Computed values

DFT (PBEsol) predicts that Cu2CdSnSTe3 in Cm (at 1 GPa) (remark: without LO-TO splitting) has a highest phonon wavenumber at q = 0 (without LO–TO splitting) of 296 cm^-1.
GFN1-xTB (tight binding) predicts that 4H-silver in P6_3/mmc, hexagonal (remark: without LO-TO splitting) has a highest phonon wavenumber at q = 0 (without LO–TO splitting) of 165 cm^-1.
DFT (PBEsol) gives ScAlN2 in I4_1/amd, tetragonal (under biaxial strain of -4.5% in the (110) plane) (remark: without LO-TO splitting) a highest phonon wavenumber at q = 0 (without LO–TO splitting) of 779 cm^-1.
DFT (PBEsol) predicts that AgHg2BSe4 in I-4, tetragonal (under biaxial strain of -0.8% in the (001) plane) (remark: without LO-TO splitting) has a highest phonon wavenumber at q = 0 (without LO–TO splitting) of 546 cm^-1.